1. bare Cu(111) surface, reaction Si2Cl6 → Si(SiCl3)Cl2* + Cl* at a full inhibitor layer of butanethiol (bound by BuSH → C4H9S* + ½ H2; 6.1 per nm²), less one molecule per cell,, in-plane cell area 1.48 nm², pressure of the gas 10 Pa: transition-state theory on r²SCAN+rVV10 (remark: not checked against measurements; a product has no bond to the surface, and might desorb; the product can fall back, so it assumes a further step that takes 1 s; with estimated vibrations) log10 of the net rate per site in s⁻¹ at 250 °C, ignoring competing reactions -15.7, log10 of the net rate per site in s⁻¹ at 400 °C, ignoring competing reactions -15.0, log10 of the net rate per site in s⁻¹ at 550 °C, ignoring competing reactions -14.5
2. O atom loss from gaseous WOCl4(C2H4) to form WCl4(C2H4): ωB97M-V//ωB97X-D3(BJ) (remark: not checked against measurements; a ground state's spin is unsure) bond cleavage energy at 0 K 5.69 eV
3. Gd-substituted anatase TiO2 with 2 Gd on the Ti sublattice and 1 vacancy on the O sublattice per 16 f.u., energetically most favorable arrangement found, stress-free cell (P1), referred to ideal anatase axes with a ≤ b, mechanically clamped single-domain response at 0 K: r²SCAN+rVV10 with PBEsol's Born charges and ε∞ (remark: this method missed its lab check; the anatase cell is probably only metastable; the cell is polar, so this may be a frozen ferroelectric's response) static relative permittivity εr (lowest principal value) 20.9, intermediate principal static dielectric constant 36.1, highest principal value of the static permittivity tensor 49.2
4. bare amorphous InGaZnO4, surface O atom (bonded to 2 Ga, and to Si of the adsorbate; 0.2 Å below the adsorbate-free surface's top heavy atom) beside intact adsorbed Si(OEt)4, coverage 0.86 per nm²: r²SCAN on r²SCAN+rVV10 geometries (remark: one small patch, and a learned potential made the glass; at best metastable, as a reacted form is lower) Bader charge on O in the ground state -1.44 e, Bader charge of O with the core hole (hole charge included) -0.85 e